We ran r2SCAN ΔSCF on r2SCAN+rVV10 geometries on a Si atom (bonded to 2 H and 2 N) of intact adsorbed SiH2(NHtBu)2 on clean Ru(0001) surface (at a coverage of 0.63/nm²) (remark: its lab check passed, but had no case like this; at best metastable, as a reacted form is lower) and found that its binding energy of the Si 2p3/2 photoemission line (zero at the Fermi level, calibrated using one measured line) is 100.96 eV.

We ran HSE06 ΔSCF on r2SCAN+rVV10 geometries on a surface Si atom (bonded to 3 Si, and to Cl of the adsorbate; 1.2 Å below the adsorbate-free surface's top heavy atom) beside reacted ZrCl4 (split into Cl3Zr (on Si) and Cl (on Si)) on bare Si(111), with adatoms and rest atoms (2×2) (at a coverage of 0.65/nm²) (remark: its lab check passed, but had no case like this; the real surface's full reconstruction is left out; other products may be lower) and found that its BE(Si 2p3/2) relative to E_vac of the surface prior to adsorption (single-line experimental calibration) is 105.05 eV and its Si 2p3/2 binding energy shift relative to the substrate peak is 0.95 eV.

When a Si atom (in C3H10NSi; bonded to N and 3 C) of reacted SiMe3(NHSiMe3) (split into C3H9Si (on Si) and C3H10NSi (on Si)) on clean (010) face of orthorhombic NiSi (Pnma, shortest axis b) (at a coverage of 0.44/nm²) is calculated with r2SCAN ΔSCF on r2SCAN+rVV10 geometries (remark: its lab check passed, but had no case like this; the thin slab distorts; the surface is metastable, as it has a lower form; other products may be lower), the binding energy of the Si 2p3/2 photoemission line (zero at the Fermi level, calibrated using one measured line) is 100.42 eV, the Si 2p3/2 binding energy shift relative to the substrate peak is 0.85 eV, the initial-state contribution to the Si 2p3/2 core-level shift relative to the substrate peak is -0.96 eV and the Si 2p3/2 final-state shift vs. the substrate line is 1.81 eV.

We ran HSE06 ΔSCF on r2SCAN+rVV10 geometries on a surface Si atom (bonded to 2 Ge, and to 2 O of the adsorbate; 1.2 Å below the adsorbate-free surface's top heavy atom) beside reacted O2 (split into O (on Si) and O (on Ge and Si)) on Si0.5Ge0.5(100)-p(2×2) (clean, asymmetric-dimer model) (at a coverage of 0.82/nm²) (remark: one random arrangement of the alloy; other products may be lower) and found that its BE(Si 2p3/2) relative to E_vac of the surface prior to adsorption (single-line experimental calibration) is 105.74 eV and its Si 2p3/2 binding energy shift relative to the substrate peak is 1.52 eV.

When a surface Si atom (bonded to 3 C, and to C and Zn of the adsorbate; 0.1 Å below the adsorbate-free surface's top heavy atom) beside reacted ZnEt2 (split into C2H5Zn (on C and Si) and C2H5 (on Si)) on clean hexagonal 4H-SiC(11-20) (at a coverage of 0.93/nm²) is calculated with HSE06 ΔSCF on r2SCAN+rVV10 geometries (remark: its lab check passed, but had no case like this; other products may be lower), the BE(Si 2p3/2) relative to E_vac of the surface prior to adsorption (single-line experimental calibration) is 105.62 eV and the Si 2p3/2 binding energy shift relative to the substrate peak is 0.06 eV.

We ran PBEsol ΔSCF on r2SCAN+rVV10 geometries on a Si atom (in C3H9Si; bonded to 3 C, and to O of the surface) of reacted SiMe3Cl (split into C3H9Si (on O) and Cl (on Al)) on Al2O3 (amorphous, bare surface) (at a coverage of 0.90/nm²) (remark: its lab check passed, but had no case like this; one small patch, and a learned potential made the glass; other products may be lower) and found that its BE(Si 2p3/2) relative to E_vac of the surface prior to adsorption (single-line experimental calibration) is 106.58 eV.

When a surface Si atom (bonded to 3 N, and to Cl of the adsorbate; 0.3 Å above the adsorbate-free surface's top heavy atom) beside intact adsorbed SiH2Cl2 on clean β-Si3N4(10-10) surface (at a coverage of 0.76/nm²) is calculated with PBEsol ΔSCF on r2SCAN+rVV10 geometries (remark: its lab check passed, but had no case like this; at best metastable, as a reacted form is lower), the BE(Si 2p3/2) relative to E_vac of the surface prior to adsorption (single-line experimental calibration) is 108.12 eV and the Si 2p3/2 binding energy shift relative to the substrate peak is 0.85 eV.

We ran HSE06 ΔSCF on r2SCAN+rVV10 geometries on a Si atom (in Cl5Si2; bonded to 3 Cl and Si) of the adsorbed product of the step O-H* + Si2Cl6 → O-Si(SiCl3)Cl2* + HCl (SiCl3 = trichlorosilyl) on hydroxylated β-Ga2O3(010) surface with 5.8 terminal and 5.8 bridging OH groups per nm² (at a coverage of 0.73/nm²) (remark: its lab check passed, but had no case like this; the product may have lower forms) and found that its BE(Si 2p3/2) relative to E_vac of the surface prior to adsorption (single-line experimental calibration) is 107.78 eV.

When a surface Si atom (bonded to 2 Si and 3 Ti, and to N of the adsorbate; 0.1 Å below the adsorbate-free surface's top heavy atom) beside intact adsorbed NH on clean (001)-oriented C54 TiSi2 surface (at a coverage of 0.64/nm²) is calculated with PBEsol ΔSCF on r2SCAN+rVV10 geometries (remark: its lab check passed, but had no case like this; the thin slab distorts; the surface is metastable, as it has a lower form), the binding energy of the Si 2p3/2 photoemission line (zero at the Fermi level, calibrated using one measured line) is 99.90 eV and the Si 2p3/2 binding energy shift relative to the substrate peak is 0.75 eV.

When a surface Si atom (bonded to 3 O, and to O of the adsorbate; 1.6 Å below the adsorbate-free surface's top heavy atom) beside reacted Hf(OiPr)4 (split into C9H21HfO3 (on O) and C3H7O (on Si)) on a-SiO2 (4.1 OH/nm²) (at a coverage of 0.34/nm²) is calculated with PBEsol ΔSCF on r2SCAN+rVV10 geometries (remark: its lab check passed, but had no case like this; one small patch, and a learned potential made the glass; the surface is metastable, as it has a lower form; other products may be lower), the BE(Si 2p3/2) relative to E_vac of the surface prior to adsorption (single-line experimental calibration) is 108.54 eV and the Si 2p3/2 binding energy shift relative to the substrate peak is -0.04 eV.

We ran PBEsol ΔSCF on r2SCAN+rVV10 geometries on a Si atom (in H2ISi; bonded to 2 H and I, and to P of the surface) of reacted SiH2I2 (split into H2ISi (on In and P) and I (on In)) on InP(110) (clean surface) (at a coverage of 0.68/nm²) (remark: its lab check passed, but had no case like this; other products may be lower) and found that its BE(Si 2p3/2) relative to E_vac of the surface prior to adsorption (single-line experimental calibration) is 106.12 eV.

When a Si atom (bonded to H and 3 Cl) of intact adsorbed SiHCl3 on clean anatase TiO2(101) (at a coverage of 0.86/nm²) is calculated with r2SCAN ΔSCF on r2SCAN+rVV10 geometries (remark: its lab check passed, but had no case like this; at best metastable, as a reacted form is lower), the BE(Si 2p3/2) relative to E_vac of the surface prior to adsorption (single-line experimental calibration) is 108.93 eV.